Computed values

Cr₂MnNiO₆ in #146, temperature: 300, mass of: Mn, mass: 72.6
functional: Boltzmann equation in r2SCAN+U, with Mn's mass set to 72.6
remark: without scattering by spins
κ_lat,b(300 K) from r²SCAN+U BTE calculations with the mass of one atomic species changed: 25.92 W/(m·K)
lattice thermal conductivity along the c axis at room temperature (BTE, r2SCAN+U, one element's mass altered): 28.21 W/(m·K)

Mn₃Ag₄O₈ in #92, temperature: 300, mass of: Ag, mass: 9.0
functional: Boltzmann equation in r2SCAN+U, with Ag's mass set to 9
remark: without scattering by spins
κ_lat,b(300 K) from r²SCAN+U BTE calculations with the mass of one atomic species changed: 2.79 W/(m·K)
lattice thermal conductivity along the c axis at room temperature (BTE, r2SCAN+U, one element's mass altered): 2.36 W/(m·K)

NiMgO₂ in #123, temperature: 300, mass of: Mg, mass: 58.7
functional: Boltzmann equation in r2SCAN+U, with Mg's mass set to 58.7
remark: without scattering by spins
κ_lat,b(300 K) from r²SCAN+U BTE calculations with the mass of one atomic species changed: 39.65 W/(m·K)
lattice thermal conductivity along the c axis at room temperature (BTE, r2SCAN+U, one element's mass altered): 35.45 W/(m·K)

Mn₂SiO₄ (manganese orthosilicate) in #227, temperature: 300, mass of: Mn, mass: 27.0
functional: Boltzmann equation in r2SCAN+U, with Mn's mass set to 27
remark: without scattering by spins
κ_lat,b(300 K) from r²SCAN+U BTE calculations with the mass of one atomic species changed: 9.35 W/(m·K)
lattice thermal conductivity along the c axis at room temperature (BTE, r2SCAN+U, one element's mass altered): 9.35 W/(m·K)

VFe₂F₆ in #136, temperature: 300, grain: 50, mass of: V, mass: 112.4
functional: Boltzmann equation in r2SCAN+U, with V's mass set to 112.4
remark: without scattering by spins
κ_lat,b(300 K) from r²SCAN+U BTE calculations with the mass of one atomic species changed: 6.95 W/(m·K)
lattice thermal conductivity along the c axis at room temperature (BTE, r2SCAN+U, one element's mass altered): 8.72 W/(m·K)
average lattice thermal conductivity for a grain size of 50 nm at room temperature (BTE, r2SCAN+U, atomic mass of one element changed): 4.63 W/(m·K)

Pt₂PdMnO₆ in #65, temperature: 300, mass of: Pt, mass: 106.0
functional: Boltzmann equation in r2SCAN+U, with Pt's mass set to 106
remark: without scattering by spins
κ_lat,b(300 K) from r²SCAN+U BTE calculations with the mass of one atomic species changed: 21.59 W/(m·K)
lattice thermal conductivity along the c axis at room temperature (BTE, r2SCAN+U, one element's mass altered): 36.24 W/(m·K)

AlCrB₂O₆ in #148, temperature: 300, mass of: Al, mass: 52.0
functional: Boltzmann equation in r2SCAN+U, with Al's mass set to 52
remark: without scattering by spins
κ_lat,b(300 K) from r²SCAN+U BTE calculations with the mass of one atomic species changed: 36.13 W/(m·K)
lattice thermal conductivity along the c axis at room temperature (BTE, r2SCAN+U, one element's mass altered): 31.48 W/(m·K)

MnMgRb₂F₆ in #225, temperature: 300, mass of: Rb, mass: 39.1
functional: Boltzmann equation in r2SCAN+U, with Rb's mass set to 39.1
remark: without scattering by spins
κ_lat,b(300 K) from r²SCAN+U BTE calculations with the mass of one atomic species changed: 4.62 W/(m·K)
lattice thermal conductivity along the c axis at room temperature (BTE, r2SCAN+U, one element's mass altered): 4.62 W/(m·K)

NiCsO₂ in #2, temperature: 300, mass of: Cs, mass: 39.0
functional: Boltzmann equation in r2SCAN+U, with Cs's mass set to 39
remark: without scattering by spins
κ_lat,b(300 K) from r²SCAN+U BTE calculations with the mass of one atomic species changed: 1.53 W/(m·K)
lattice thermal conductivity along the c axis at room temperature (BTE, r2SCAN+U, one element's mass altered): 7.06 W/(m·K)

MnVSiO4 in Imma, temperature: 300, mass of: Mn, mass: 24.3
functional: Boltzmann equation in r2SCAN+U, with Mn's mass set to 24.3
remark: without scattering by spins
κ_lat,b(300 K) from r²SCAN+U BTE calculations with the mass of one atomic species changed: 19.79 W/(m·K)
lattice thermal conductivity along the c axis at room temperature (BTE, r2SCAN+U, one element's mass altered): 17.18 W/(m·K)

Ta₂Ni₁₂Mg₇Li₆O₂₇ in #164, temperature: 300, mass of: Ta, mass: 58.7
functional: Boltzmann equation in r2SCAN+U, with Ta's mass set to 58.7
remark: without scattering by spins
κ_lat,b(300 K) from r²SCAN+U BTE calculations with the mass of one atomic species changed: 8.21 W/(m·K)
lattice thermal conductivity along the c axis at room temperature (BTE, r2SCAN+U, one element's mass altered): 9.26 W/(m·K)

NiSiB₂O₆ in #148, temperature: 300, mass of: Ni, mass: 24.3
functional: Boltzmann equation in r2SCAN+U, with Ni's mass set to 24.3
remark: without scattering by spins
κ_lat,b(300 K) from r²SCAN+U BTE calculations with the mass of one atomic species changed: 35.51 W/(m·K)
lattice thermal conductivity along the c axis at room temperature (BTE, r2SCAN+U, one element's mass altered): 21.52 W/(m·K)